DFT results

GGA-PBEsol run on Ag2B2SSe3 (C2), C2 order with 33% unlike pairs finished: energy relative to the C2 order with 50% unlike pairs = 3.038 meV/atom
HSE run on CoPdPt6Ge4 (Pm) finished: computed band gap = 0.00 eV
PBE0 run on cobalt phosphosulfide (P21/c) finished: onset of strong absorption (10 per μm) = 2.875 eV, reflectance at 589 nm = 35.73 %, refractive index at 589 nm = 3.971, extinction coefficient at 589 nm = 0.000, refractive index at 193 nm = 2.249, extinction coefficient at 193 nm = 2.229
r²SCAN run on BaCaPH (P63mc) finished: formation energy = -1.05 eV/atom
HSE06+BSE run on lanthanum yttrium oxide (R-3), under 9 GPa (remark: doubtful) finished: binding energy of the lowest direct exciton = 0.701 eV, energy of the lowest bright exciton = 5.343 eV, refractive index at 589 nm with excitons = 2.111
WC run on bcc Si (Im-3m) finished: density of states within about 0.2 eV of the Fermi level = 0.447 states/eV per atom, mean Fermi velocity = 18.18 10⁵ m/s
r²SCAN run on Zr2In (Cmcm) (remark: without LO-TO splitting) finished: highest zone-center phonon frequency = 189 cm-1
EAM (force field) run on Fe2Pd2Ni5 (C2/m), (010) plane strained biaxially by -1.5% finished: volume = 12.0 Å³/atom